First-principles data

When the reaction H(g) + SiH2Cl* → SiH2* + HCl(g) (abstraction by a radical) at a surface Si atom on 2×1-reconstructed 3C-SiC(001) surface, otherwise fully H-terminated (neighbouring Si atom carrying H, lateral cell area 1.52 nm²) is calculated with ωB97M-V//r2SCAN+rVV10 (remark: not checked against measurements), the E_ads of the unreacted molecule (negative = bound) is 0.03 eV, the net reaction energy including product desorption, from separated reactants to separated products is 0.20 eV, the reaction energy from separated reactants to adsorbed products, before desorption is 0.05 eV and the ΔE_des of the gaseous product is 0.14 eV.

We ran GGA-PBEsol on the band of the antisymmetric Ti-Cl stretch of Cl bonded to Ti (mixed with the bend of OH bonded to Hf and Ti; Hf-O stretch of OH bonded to Hf and Ti; the higher in wavenumber of 2 such; one mode per cell) at the reacting site after the step Hf-O-H* + TiCl4 → Hf-O-TiCl3* + HCl (earlier: HfCl4 binds at O-H and loses Cl as HCl, then H2O replaces the grafted group's Cl with OH, releasing HCl (three times)) on SiO2(101) (α-cristobalite, 4.9 single silanols/nm²) (1.6 nm² per periodic cell) (remark: such values missed their lab check in r2SCAN+rVV10; the product may have lower forms) and found that its harmonic frequency is 490 cm^-1.

We ran HSE06 on r2SCAN geometries on a Ga atom (bonded to 5 O; to 4 O without the defect; 3.82 Å from the defect) at an O vacancy (charge +2; the missing O was bonded to 3 Ga; nearest metals Ga at 1.6 Å, Ga at 2.4 Å, Ga at 3.1 Å, In at 3.3 Å and Ga at 3.6 Å) in amorphous In-Ga mixed oxide with a molar In-to-Ga ratio of 1:5 (remark: such values missed their lab check; a learned potential made the glass; includes a lasting rearrangement of the glass; the sign means little, as η is near 1) and found that its nuclear quadrupole coupling constant C_Q of ⁷¹Ga is -18.8 MHz.

We ran HSE06 on a Cl-for-O substitution adjacent to interstitial O in α-aluminum oxide (charge 0, spin 1/2, about C1 symmetry, nucleus: Al with 4 O at 1.77 to 1.85 Å and 1 Cl at 2.28 Å, 2.93 Å from the atom with the most spin) (remark: this charge is never the stable one; the isotropic part lacks core polarization) and found that its ²⁷Al Fermi contact coupling A_iso is -15.3 MHz and its axial part b of the aluminum-27 hyperfine interaction (A∥ = A_iso + 2b) is 0.90 MHz.

We ran r2SCAN+rVV10//rev-vdW-DF2 on the reaction Pt(CH3)3Cp(g) + 8 NH3(g) → Pt(s) + 8 HCN(g) + 15 H2(g) (remark: this method missed its lab check, putting depositions too far uphill) and found that its reaction energy (electronic) is 18.42 eV, its reaction free energy at 200 °C with each gas at 1 bar is 6.51 eV, its reaction free energy at 300 °C with each gas at 1 bar is 4.72 eV and its reaction free energy at 400 °C with each gas at 1 bar is 2.89 eV.

We ran r2SCAN ΔSCF on r2SCAN+rVV10 geometries on a surface Hf atom (bonded to 6 O, and to N of the adsorbate; 1.3 Å below the adsorbate-free surface's top heavy atom; one of 2 alike) beside reacted benzotriazole (split into C6H4N3 (on Hf) and H (on O)) on bare monoclinic HfO2(-111) (coverage 0.76 per nm²) (remark: its lab check passed, but had no case like this; other products may be lower; less sure for a transition metal in a compound) and found that its XPS chemical shift of Hf 4f7/2 from the substrate component is -0.07 eV, its initial-state Hf 4f7/2 chemical shift referenced to the substrate signal is -0.08 eV and its final-state (screening) contribution to the Hf 4f7/2 binding energy shift from the substrate line is 0.01 eV.

When the ligand transfer F* + Hhfac → hfac* + HF, which hands hfac to a top Ca atom (originally bonded to 7 F) on CaF2 (111) (1.52 nm² slab cell) is calculated with HSE06-D3(BJ)//r2SCAN+rVV10 (remark: r2SCAN+rVV10 missed its lab check on barriers; a lower path may exist; no saddle was found), the activation energy from the adsorbed state is 0.91 eV.

When the second transition state in the aqueous cleavage of the Si-O bond of SiF3-OSi(OH)3 (a cluster model of SiO2) by acid hydrolysis with H3O⁺ (4 further explicit waters, etchant at 1 mol/L, associative path; at this point: H transfer) is calculated with ωB97M-V/SMD//B3LYP-D4, the Si(central)–O(leaving) Wiberg index is 0.68, the IAO charge on the central Si atom is 2.04 e and the q_IAO(leaving O) is -1.03 e.

When the aqueous conversion of [TiF(OH)2(H2O)3] (octahedral, doublet) to [TiF(OH)2(H2O)2] (trigonal bipyramidal, doublet) (reaction balanced with liquid water) is calculated with LC-ωPBE-D3(BJ)/SMD//B3LYP-D4 with no outer waters (remark: not checked against measurements), the standard free energy change ΔG° at 25 °C is -1.7 kJ mol⁻¹.

When untwisted (0°) bilayer GaSe under in-plane interlayer translation from AbbA BccB to AbbA CaaC (out-of-plane pressure of 4 GPa, stacking labeled bottom to top, anions in uppercase) is calculated with LDA (remark: not checked against measurements), the single-layer 2D elastic constant C11 is 80.8 N/m and the single-layer 2D elastic constant C12 is 19.1 N/m.

We ran PBEsol on r2SCAN geometries on Pd on W's site in W2C (P-31m) (remark: not checked against measurements) and found that its solution energy of Pd relative to bulk Pd and bulk W is 1.19 eV.

When migration of the Ru interstitial in rhombohedral LAO (path: the lowest for long-range travel, charge +1) is calculated with r²SCAN (remark: rough, as the host's stress is far from linear; a rival form or path lies close; the supercell may bias an open shell's anisotropy; an unconfirmed saddle; depends on the cell's size; not checked against measurements), the ∂E_m/∂ε_biax in the (001) plane, tensile strain positive is 9 meV/%, the minimum strain derivative of the migration barrier over orientations, uniaxial stress along [100] (tensile strain positive) is -109 meV/% and the maximum strain derivative of the migration barrier over orientations, uniaxial stress along [100] (tensile strain positive) is 131 meV/%.